First-principles data

La2NiSnO6 (P4/mmm) (at 6 GPa) was studied in r²SCAN, where its V/N equals 12.4 Å³ per atom.
Within r²SCAN, Lu6As2Sb3Bi (C2/m) is found to have a V/N of 26.6 Å³ per atom.